{"compound": "YRhGe3", "space_group": "P2/m", "method": "DFT (r2SCAN)", "average Y Bader charge [e]": 1.74, "average Rh Bader charge [e]": -1.08, "average Ge Bader charge [e]": -0.22}
{"compound": "lutetium oxyhydride", "space_group": "F-43m", "method": "DFT (r2SCAN)", "average Lu Bader charge [e]": 2.13, "average O Bader charge [e]": -1.43, "average H Bader charge [e]": -0.69}
{"compound": "Ba(N3)Cl", "space_group": "P21/m", "method": "DFT (r2SCAN)", "average Ba Bader charge [e]": 1.64, "average N Bader charge [e]": -0.28, "average Cl Bader charge [e]": -0.80}
{"compound": "ZrAg2", "space_group": "I4/mmm", "method": "DFT (r2SCAN)", "average Zr Bader charge [e]": 1.47, "average Ag Bader charge [e]": -0.74}
{"compound": "CrTi3Sb2(PO4)6", "space_group": "P1", "method": "r²SCAN+U", "average Cr Bader charge [e]": 1.99, "average Ti Bader charge [e]": 2.40, "average Sb Bader charge [e]": 1.50, "average P Bader charge [e]": 3.90, "average O Bader charge [e]": -1.48}
{"compound": "In7Sn5Bi", "space_group": "Cm", "method": "DFT (r2SCAN)", "average In Bader charge [e]": 0.09, "average Sn Bader charge [e]": -0.08, "average Bi Bader charge [e]": -0.23}
{"compound": "Zr4C2SbTe", "space_group": "P-6m2", "method": "DFT (r2SCAN)", "average Zr Bader charge [e]": 1.68, "average C Bader charge [e]": -2.22, "average Sb Bader charge [e]": -1.13, "average Te Bader charge [e]": -1.15}
{"compound": "Na3SnSiO4(BO3)", "space_group": "P21/m", "method": "DFT (r2SCAN)", "average Na Bader charge [e]": 0.89, "average Sn Bader charge [e]": 2.62, "average Si Bader charge [e]": 3.32, "average B Bader charge [e]": 2.39, "average O Bader charge [e]": -1.57}
{"compound": "Y2CoPtAl4", "space_group": "Amm2", "method": "DFT (r2SCAN)", "average Y Bader charge [e]": 1.64, "average Co Bader charge [e]": -3.32, "average Pt Bader charge [e]": -3.97, "average Al Bader charge [e]": 1.00}
{"compound": "BaAg3Zn2", "space_group": "Cmcm", "method": "DFT (r2SCAN)", "average Ba Bader charge [e]": 1.26, "average Ag Bader charge [e]": -0.48, "average Zn Bader charge [e]": 0.08}
{"compound": "Ba2GaHP4O14", "space_group": "P-1", "method": "DFT (r2SCAN)", "average Ba Bader charge [e]": 1.71, "average Ga Bader charge [e]": 2.12, "average H Bader charge [e]": 0.68, "average P Bader charge [e]": 3.88, "average O Bader charge [e]": -1.55}
{"compound": "Rb4SrCd3F12", "space_group": "Im-3m", "method": "DFT (r2SCAN)", "average Rb Bader charge [e]": 0.91, "average Sr Bader charge [e]": 1.68, "average Cd Bader charge [e]": 1.49, "average F Bader charge [e]": -0.82}
{"compound": "C5H12BaCl2O11P2", "space_group": "C2/m", "method": "r²SCAN+rVV10", "average Ba Bader charge [e]": 1.73, "average H Bader charge [e]": 0.35, "average C Bader charge [e]": 0.47, "average P Bader charge [e]": 3.63, "average O Bader charge [e]": -1.37, "average Cl Bader charge [e]": -0.21}
{"compound": "Ta2RuPt6", "space_group": "C2/m", "method": "DFT (r2SCAN)", "average Ta Bader charge [e]": 1.73, "average Ru Bader charge [e]": -0.10, "average Pt Bader charge [e]": -0.56}
{"compound": "K4BaV2S8", "space_group": "Ibam", "method": "r²SCAN+rVV10", "average K Bader charge [e]": 0.84, "average Ba Bader charge [e]": 1.49, "average V Bader charge [e]": 1.60, "average S Bader charge [e]": -1.01}
{"compound": "Au2Zn3Al", "space_group": "Cmcm", "method": "DFT (r2SCAN)", "average Au Bader charge [e]": -1.18, "average Zn Bader charge [e]": 0.24, "average Al Bader charge [e]": 1.63}
{"compound": "MoCr2Ir5", "space_group": "Fmm2", "method": "DFT (r2SCAN)", "average Mo Bader charge [e]": 1.04, "average Cr Bader charge [e]": 1.00, "average Ir Bader charge [e]": -0.61}
{"compound": "CuFeRhS4", "space_group": "P4122", "method": "DFT (r2SCAN)", "average Cu Bader charge [e]": 0.60, "average Fe Bader charge [e]": 1.09, "average Rh Bader charge [e]": 0.63, "average S Bader charge [e]": -0.58}
{"compound": "K2Np3O8(TeO3)2", "space_group": "P-1", "method": "r²SCAN+U", "average K Bader charge [e]": 0.89, "average Np Bader charge [e]": 2.90, "average Te Bader charge [e]": 2.39, "average O Bader charge [e]": -1.09}
{"compound": "Ba2YInSe5", "space_group": "Cmc21", "method": "r²SCAN+rVV10", "average Ba Bader charge [e]": 1.46, "average Y Bader charge [e]": 1.96, "average In Bader charge [e]": 1.10, "average Se Bader charge [e]": -1.19}
{"compound": "Nb4Ir5Zn", "space_group": "P4/mmm", "method": "DFT (r2SCAN)", "average Nb Bader charge [e]": 1.28, "average Ir Bader charge [e]": -1.13, "average Zn Bader charge [e]": 0.53}
{"compound": "Ni2PdSb", "space_group": "Pmmn", "method": "DFT (r2SCAN)", "average Ni Bader charge [e]": 0.02, "average Pd Bader charge [e]": -0.38, "average Sb Bader charge [e]": 0.34}
{"compound": "Cr3Ni12In", "space_group": "P4/mmm", "method": "DFT (r2SCAN)", "average Cr Bader charge [e]": 0.85, "average Ni Bader charge [e]": -0.26, "average In Bader charge [e]": 0.53}
{"compound": "RaVS3", "space_group": "Cmc21", "method": "DFT (r2SCAN)", "average Ra Bader charge [e]": 1.59, "average V Bader charge [e]": 1.57, "average S Bader charge [e]": -1.05}